{"compound": "clean TiN(100)", "system": "bis(cyclopentadienyl)nickel adsorbed on a full inhibitor layer of aniline (bound by aniline → C6H6N* + ½ H2; 4.5 per nm²), less one molecule per cell,, simulation cell cross-section 1.78 nm²", "method": "transition-state theory on r²SCAN+rVV10", "remark": "not checked against measurements; with estimated vibrations", "Arrhenius E_des for intact molecular desorption at 250 °C [eV]": 0.58, "log10 of the attempt frequency for molecular desorption in s⁻¹ at 250 °C": 16.7, "decadic logarithm of the molecular desorption rate constant in s⁻¹ at 150 °C": 9.7, "decadic logarithm of the molecular desorption rate constant in s⁻¹ at 250 °C": 11.1, "decadic logarithm of the molecular desorption rate constant in s⁻¹ at 350 °C": 12.0}
{"compound": "aminated monoclinic HfO2(001), with 3.8 bridging NH2 and 3.8 bridging OH per nm²", "system": "reaction Ru(tmm)(CO)3 → Ru(tmm)(CO)2* + CO (Ru(tmm)(CO)3 = tricarbonyl(trimethylenemethane)ruthenium), 1.06 nm² cell", "method": "rev-vdW-DF2//r²SCAN+rVV10", "remark": "not checked against measurements; the slab has a lower form", "energy of the adsorbed products relative to the separated reactants [eV]": 0.75, "ΔE_rxn (separated reactants → separated products) [eV]": 1.04, "energy of the separated products relative to the separated reactants, with surface annealing [eV]": 0.92, "energy required to desorb the gaseous product [eV]": 0.29}
{"compound": "pristine Cu(111)", "system": "reaction HfCp(NMe2)3 → Hf(C5H5)(NMe2)2* + NMe2* (HfCp(NMe2)3 = (cyclopentadienyl)tris(dimethylamido)hafnium) at a full inhibitor layer of isopropanol (bound by iPrOH → C3H7O* + ½ H2; 3.4 per nm²), simulation cell cross-section 1.48 nm²", "method": "r²SCAN+rVV10", "remark": "not checked against measurements; the inhibitors move aside, over an unknown barrier", "apparent activation energy relative to the separated reactants [eV]": 1.71, "Ea from the adsorbed state [eV]": 2.37, "ETS(inhibited) − ETS(uninhibited), each at its best site [eV]": 2.48, "energy of the adsorbed products relative to the separated reactants [eV]": 1.34}
{"compound": "amorphous SiO2 with 4.1 OH per nm²", "system": "reaction O-[C10H23Si]* + MoCl5 → O-MoCl4* + [C10H23Si]Cl at a full inhibitor layer of (dimethylamino)dimethyl(octyl)silane (bound by SiMe2(nOct)(NMe2) + H* → SiC10H23* + C2H7N; 2.8 per nm²), less one molecule per cell,, 1.45 nm² cell", "method": "rev-vdW-DF2//r²SCAN+rVV10", "remark": "not checked against measurements; one patch of a glass that a learned potential made; the reference layer relaxed to a lower form; the slab has a lower form", "apparent activation energy relative to the separated reactants [eV]": 2.29, "Ea from the adsorbed state [eV]": 2.90, "energy of the adsorbed products relative to the separated reactants [eV]": 0.94, "ΔE_rxn (separated reactants → separated products) [eV]": 0.76}
{"compound": "pristine W(110)", "system": "reaction Hf(OiPr)4 → C12H27HfO4* + H* (by C-H scission; Hf(OiPr)4 = tetraisopropoxohafnium) at a full inhibitor layer of butanethiol (bound by BuSH → C4H9S* + ½ H2; 6.1 per nm²), less one molecule per cell,, lateral cell area 1.48 nm², under 10 Pa of gas", "method": "transition-state theory on optB88-vdW//r²SCAN+rVV10", "remark": "not checked against measurements; assumes that the H is carried off; the reference layer relaxed to a lower form; with estimated vibrations", "log10(r_net / s⁻¹) per site at 150 °C, competing reactions neglected": -10.6, "log10(r_net / s⁻¹) per site at 250 °C, competing reactions neglected": -9.8, "log10(r_net / s⁻¹) per site at 350 °C, competing reactions neglected": -9.2}
{"compound": "bare Ru(0001)", "system": "reaction [C6H9]* + RuO4 → [C6H9]O2RuO2* at a full inhibitor layer of 1-hexyne (bound by BuCCH → C6H9* + ½ H2; 6.3 per nm²), less one molecule per cell,, 1.57 nm² cell", "method": "r²SCAN+rVV10", "min of the two reacting C-O distances at the TS [angstrom]": 1.36, "reacting C-O distance at the transition state (longer of two) [angstrom]": 1.86}
{"compound": "hydroxylated m-ZrO₂(1̄11) slab carrying 4.5 bridging OH per nm²", "system": "reaction Ru(acac)2(CO)2 → Ru(acac)2(CO)* + CO (Ru(acac)2(CO)2 = bis(acetylacetonato)dicarbonylruthenium), simulation cell cross-section 1.33 nm²", "method": "ωB97M-V//r²SCAN+rVV10", "remark": "r2SCAN+rVV10 missed its lab check on barriers; crowded by its periodic images; includes a rearrangement of the surface; the adsorbed molecule has a nearly broken bond", "Ea from the adsorbed state [eV]": 2.50}